Simulation summary

Task: estimate the PET-MAD, by classical dynamics result for cryolite (AlNa3F6) (element: Na, temperature: 800, vacancies: 2).
Answer: log10 of Na's tracer diffusion coefficient (or its upper limit) at 800 K with 2% of its sites empty, in dynamics under a universal potential -6.34 cm²/s, log10 of Na's ionic conductivity (or its upper limit) at 800 K with 2% of its sites empty, in dynamics under a universal potential -1.33 S/cm and activation energy of Na's diffusion with 2% of its sites empty, in dynamics under a universal potential 0.32 eV